Simulation summary

Calculations on AgCu₃F₆ in C2/m, no. 12 with hybrid DFT (HSE06) yield a calculated energy band gap of 0.00 eV.